BiAsF10 (P4/m, No. 83) was studied in r²SCAN (remark: doubtful: it includes the strain energy of another functional's geometry), where its formation energy per atom equals -2.00 eV atom⁻¹.
Within PET-OMat-S (machine-learned potential), Al3Ni3Zr2Hf (Amm2, No. 38) is found to have a formation energy per atom of -0.65 eV atom⁻¹.
Ga2AlInO6 (R3) was studied in rSCAN (remark: doubtful: it includes the strain energy of another functional's geometry), where its formation energy per atom equals -2.28 eV atom⁻¹.
Within PBE+D3(BJ), a free-standing 2D crystal of SnO2 (P-3m1, No. 164) (1 layer thick) is found to have a formation energy per atom of -1.43 eV atom⁻¹.
Ga3InSbP3 (R3m, No. 160) was studied in r²SCAN, where its formation energy per atom equals -0.34 eV atom⁻¹.
Sn3HfSi2Ge2O16 (Pmm2, No. 25) was studied in GGA-PBEsol, where its formation energy per atom equals -2.17 eV atom⁻¹.
Within GGA-PBEsol, CoMnCTe (Pmn21) is found to have a formation energy per atom of 0.20 eV atom⁻¹.
ordered Ge1.5Si1.5N4 (Imm2, No. 44) was studied in GGA-PBE (remark: doubtful), where its formation energy per atom equals -0.36 eV atom⁻¹.
ordered AlP0.75As0.25 (Amm2, No. 38) was studied in GGA-PBEsol, where its formation energy per atom equals -0.54 eV atom⁻¹.
Within GGA-PBEsol, CoIrSi4 (R-3m, No. 166) is found to have a formation energy per atom of -0.55 eV atom⁻¹.
Au2Rb2IBr5 (P1, No. 1) was studied in MS2 (remark: doubtful: it includes the strain energy of another functional's geometry), where its formation energy per atom equals -0.92 eV atom⁻¹.
Within MS2, AlGa2NAs2 (I-4m2, No. 119) (remark: doubtful: it includes the strain energy of another functional's geometry) is found to have a formation energy per atom of -0.21 eV atom⁻¹.